| Crystal | Case | Method | Remark | Result |
|---|---|---|---|---|
| amorphous In-Ga-Zn oxide (In:Ga:Zn = 1:1:2) | O atom (bonded to 2 In and 2 Zn; 3.91 Å from the defect) at an O vacancy holding two H (charge 0; as two H on metals; the missing O was bonded to 1 In, 1 Ga and 2 Zn; nearest metals In at 1.9 Å, Zn at 2.4 Å, Zn at 2.4 Å, Ga at 2.7 Å and Zn at 3.4 Å) | DFT (r2SCAN) | such values missed their lab check; a learned potential made the glass; includes a lasting rearrangement of the glass | quadrupole coupling C_Q of ¹⁷O -2.95 MHz; field-gradient asymmetry η 0.82 |
| amorphous 10:1:1 indium-gallium-zinc oxide | O atom (bonded to 2 In and 1 Ga; 3.18 Å from the defect) at an O vacancy (charge +2; the missing O was bonded to 3 In; nearest metals In at 2.3 Å, In at 2.5 Å, In at 3.0 Å, In at 3.2 Å and In at 3.5 Å) | LAK on r²SCAN geometries | such values missed their lab check; a learned potential made the glass | quadrupole coupling C_Q of ¹⁷O 4.74 MHz |
| indium zinc oxide (amorphous, 1 In per 1 Zn) | O atom (bonded to 3 In and 1 Zn; 3.79 Å from the defect) at interstitial H (charge +1; as a hydroxyl; nearest metals Zn at 2.4 Å, In at 2.5 Å, Zn at 2.6 Å, In at 2.6 Å and In at 2.7 Å) | HSE06 on r²SCAN geometries | such values missed their lab check; a learned potential made the glass | quadrupole coupling C_Q of ¹⁷O 2.20 MHz |
| In$_2$O$_3$ with an amorphous structure | O atom (bonded to 3 In at 2.02 to 2.16 Å), non-defective cell, melt-quench realization 1 | HSE06 on r²SCAN geometries | such values missed their lab check; a learned potential made the glass | quadrupole coupling C_Q of ¹⁷O 4.92 MHz |
| amorphous 4:1:1 indium-gallium-zinc oxide | O atom (bonded to 1 In, 1 Ga and 2 Zn; 3.20 Å from the defect) at an O vacancy holding one H (charge +1; as H on metal; the missing O was bonded to 3 In and 1 Zn; nearest metals In at 2.0 Å, In at 2.2 Å, Zn at 2.3 Å, In at 2.4 Å and Zn at 3.2 Å) | DFT (r2SCAN) | such values missed their lab check; a learned potential made the glass | quadrupole coupling C_Q of ¹⁷O 2.20 MHz; field-gradient asymmetry η 0.73 |
| InGaZnO$_4$ with an amorphous structure | O atom (bonded to 1 In, 1 Ga and 1 Zn; 2.50 Å from the defect) at an O vacancy holding two H (charge 0; as two H on metals; the missing O was bonded to 2 In, 1 Ga and 1 Zn; nearest metals In at 2.1 Å, Zn at 2.2 Å, Ga at 2.3 Å, In at 2.6 Å and Zn at 3.0 Å) | LAK on r²SCAN geometries | such values missed their lab check; a learned potential made the glass | quadrupole coupling C_Q of ¹⁷O 3.66 MHz |
| amorphous In-Zn oxide (In:Zn = 2:1) | O atom (bonded to 3 In and 1 Zn at 1.98 to 2.34 Å), defect-free, quenched sample 2 | DFT (r2SCAN) | such values missed their lab check; a learned potential made the glass | quadrupole coupling C_Q of ¹⁷O -1.77 MHz; field-gradient asymmetry η 0.15 |
| amorphous 5:1:6 indium-gallium-zinc oxide | O atom (bonded to 2 In and 2 Zn; 3.93 Å from the defect) at an O vacancy holding one H (charge +1; as H on metal; the missing O was bonded to 1 In and 3 Zn; nearest metals Zn at 1.8 Å, In at 2.1 Å, Zn at 2.4 Å, Zn at 2.4 Å and In at 3.6 Å) | LAK on r²SCAN geometries | such values missed their lab check; a learned potential made the glass | quadrupole coupling C_Q of ¹⁷O -2.92 MHz |
| indium gallium oxide (amorphous, 3 In per 1 Ga) | O atom (of a hydroxyl; neighbours Ga at 1.93 Å (which has 4 O), In at 2.23 Å (6 O); H at 0.980 Å; 0.98 Å from the defect) at interstitial H (charge +1; as a hydroxyl; nearest metals Ga at 2.5 Å, In at 2.7 Å, Ga at 2.9 Å, Ga at 3.2 Å and In at 3.2 Å) | HSE06 on r²SCAN geometries | such values missed their lab check; a learned potential made the glass; the sign means little, as η is near 1 | quadrupole coupling C_Q of ¹⁷O 6.11 MHz; field-gradient asymmetry η 0.92 |
| amorphous 2:1:2 indium-gallium-zinc oxide | O atom (bonded to 2 Ga and 2 Zn at 1.91 to 2.09 Å), non-defective cell, melt-quench realization 1 | r²SCAN with semicore states | such values missed their lab check; a learned potential made the glass | quadrupole coupling C_Q of ¹⁷O -2.88 MHz |
| amorphous 3:1:1 indium-gallium-zinc oxide | O atom (bonded to 3 In and 1 Ga at 1.83 to 2.33 Å), non-defective cell, melt-quench realization 4 | DFT (r2SCAN) | such values missed their lab check; a learned potential made the glass | quadrupole coupling C_Q of ¹⁷O -2.93 MHz; field-gradient asymmetry η 0.62 |
| amorphous 5:1:3 indium-gallium-zinc oxide | O atom (bonded to 2 In and 2 Zn; 3.59 Å from the defect) at an O vacancy holding one H (charge +1; as H on metal; the missing O was bonded to 3 In and 1 Zn; nearest metals In at 2.0 Å, In at 2.4 Å, In at 2.5 Å, Zn at 2.9 Å and In at 3.4 Å) | DFT (r2SCAN) | such values missed their lab check; a learned potential made the glass; the structure isn't a minimum in HSE06 | quadrupole coupling C_Q of ¹⁷O 2.49 MHz; field-gradient asymmetry η 0.53 |